Simulation summary

Q: What does TM give for the (100) surface of Au4In in I4/m (13.2 Å film) (remark: doubtful: the cells may differ in a second way, such as a distortion that only some of them made, so their differences needn't come from the stated change)?
A: The work function is 4.52 eV.

Task: estimate the HSE06 result for a (001) film of ZrAuAl2 (about 13 Å thick (on the ordered crystal's own axes), with Sn for the outermost Al).
Answer: work function 4.65 eV

Q: What does PBEsol give for the (010) surface of Sr2ZnAl3 in Cm (4.7 Å film)?
A: The work function is 3.24 eV.

Q: What does LDA give for the (001) CoPt2 surface in Cmcm (5.7 Å film)?
A: The work function is 5.43 eV.